According to HSE06 ΔSCF on r²SCAN geometries, a substitutional Hf impurity at the Al site in rhombohedral AlLaO$_3$ (charge +1, atom: Al with 6 O at 1.90 to 1.91 Å, 5.4 Å from the defect) (remark: such values missed their lab check, which had only other elements) has a binding-energy shift of the Al 2p photoemission peak from its position in the defect-free material of 0.09 eV. According to HSE06 ΔSCF on r²SCAN geometries, a substitutional Si impurity at the Al site next to the O self-interstitial in alpha-Al$_2$O$_3$ (#167) (charge -3, atom: Al with 6 O at 1.92 to 2.26 Å and 1 Si at 2.40 Å, 2.4 Å from the defect) (remark: such values missed their lab check, which had only other elements) has a binding-energy shift of the Al 2p photoemission peak from its position in the defect-free material of -1.28 eV. At the HSE06 ΔSCF level, an Al atom (bonded to 3 O at 1.71 to 1.78 Å and 1 N at 1.89 Å; bonded to the added N; 0.5 Å into the amorphous Al2O3 from the interface) at an O vacancy with added N (charge +1; 0.1 Å into the amorphous In3GaZn2O8 from the interface) in a stack of a-Al$_2$O$_3$/a-In$_3$GaZn$_2$O$_8$ stack (remark: atoms' shifts narrowly missed their lab check; one small model of the interface; the frozen core made Al's shifts 12% off in test molecules) shows a change in the same atom's Al 2p binding energy on introducing the defect of 0.59 eV. At the HSE06 ΔSCF on r²SCAN geometries level, a substitutional C impurity at the N site next to a substitutional Ti impurity at the Al site in wurtzite AlN (#186) (charge 0, atom: Al with 3 N at 1.90 to 1.91 Å and 1 C at 1.94 Å, 1.9 Å from the defect) (remark: such values missed their lab check, which had only other elements) shows a binding-energy shift of the Al 2p photoemission peak from its position in the defect-free material of -0.49 eV. According to PBEsol ΔSCF on HSE06 geometries, an Al atom (bonded to 3 O at 1.76 to 1.80 Å and 1 Al at 2.72 Å; 1.6 Å from the defect's centre; 3.1 Å into the amorphous Al2O3 from the interface) at an O vacancy (charge 0; 3.1 Å into the amorphous Al2O3 from the interface) in a stack of a-HfO$_2$/a-Al$_2$O$_3$ stack (remark: atoms' shifts narrowly missed their lab check; one small model of the interface; the frozen core made Al's shifts 12% off in test molecules) has a change in the same atom's Al 2p binding energy on introducing the defect of -0.44 eV, an initial-state contribution to the Al 2p core-level shift relative to the same atom without the defect of 0.04 eV and a final-state (screening) contribution to the Al 2p binding energy shift relative to the same atom in the defect-free structure of -0.48 eV. According to r²SCAN ΔSCF, an Al atom (bonded to 4 O at 1.70 to 1.79 Å; bonded to the added O; 2.8 Å into the amorphous Al2O3 from the electrode's outer plane) at interstitial O (1.7 Å into the amorphous Al2O3 from the electrode's outer plane) in a stack of amorphous Al$_2$O$_3$ capacitor with TiN(001) electrodes and 5.2 excess O atoms per nm² (remark: atoms' shifts narrowly missed their lab check; one small model of the interface; the stack has a lower, rebuilt form; includes a wider rearrangement of the stack; atoms move off their sites; the frozen core made Al's shifts 12% off in test molecules) has a change in the same atom's Al 2p binding energy on introducing the defect of -0.87 eV.